| Crystal | Case | Method | Remark | Result |
|---|---|---|---|---|
| a Ga vacancy near the interface of HfO2 on GaN(0001) | 6.1 Å into the GaN from interface 1, the Ga face, (0001), of GaN against HfO2, at a site bonded to 4 N | TASK | one site in one model; the defect moves or rebonds away from this site; the same calculation in HSE06 missed its lab check | Et − Ev (+3/0), GaN 0.24 eV |
| O vacancy close to the GaN(1-100)/SiO2 interface | 5.4 Å into the amorphous SiO2 from interface 1, at a site bonded to 2 Si | TASK | one site in one model; the same calculation in HSE06 missed its lab check | Et − Ev (+2/0), GaN 0.55 eV |
| Si on Ga's site with added H near the interface of Si3N4 on the polar faces of GaN | 0.8 Å into the GaN from interface 1, the Ga face, (0001), of GaN against Si3N4 | TASK | one site in one model; its depth differs with its charge; the same calculation in HSE06 missed its lab check | Et − Ev (+2/0), GaN 2.19 eV |
| interstitial O near the interface of Al2SiO5 on GaN(0001) | 0.0 Å into the amorphous Al2SiO5 from interface 2, the N face, (000-1), of GaN against Al2SiO5, bonded to 1 Al + 3 Ga at charge +2, bonded to 1 Ga + 2 Si at charge -2 | DFT-HSE06 | one site in one model; a metastable level; this method missed its lab check | Et − Ev (0/-1), GaN 2.95 eV; depth of the (0/-1) level below the GaN conduction band minimum 0.26 eV; (0/-1) charge transition level above the a-Al2SiO5 VBM 3.90 eV; (0/-1) charge transition level below the CBM of amorphous Al2SiO5 1.82 eV; Et − Ev (-1/-2), GaN 2.28 eV; depth of the (-1/-2) level below the GaN conduction band minimum 0.93 eV |
| C on Ga's site with added H near the interface of Al2O3 on GaN(0001) | 5.9 Å into the GaN from interface 1, the Ga face, (0001), of GaN against Al2O3 | DFT-r2SCAN | one site in one model; the passivant doesn't stay bonded at the defect; the same calculation in HSE06 missed its lab check | Et − Ev (+2/0), GaN 1.62 eV |
| Al vacancy near the heterointerface of Al0.25Ga0.75N grown pseudomorphically on GaN(0001) | 6.1 Å into the Al0.25Ga0.75N from interface 2, the N face, (000-1), of GaN against Al0.25Ga0.75N, at a site bonded to 4 N | TASK | one site in one model; one charge is only metastable; a broken-symmetry spin state; the same calculation in HSE06 missed its lab check | Et − Ev (+1/0), GaN -0.03 eV |
| H interstitial near the interface of pseudomorphic Al0.5Ga0.5N with GaN(0001) | 2.7 Å into the GaN from interface 1, the Ga face, (0001), of GaN against Al0.5Ga0.5N, bonded to 1 N at charge +1, bonded to 3 Ga at charge -1 | HISS | one site in one model; a metastable level in HSE06; its depth differs with its charge; the same calculation in HSE06 missed its lab check | Et − Ev (0/-1), GaN 2.41 eV |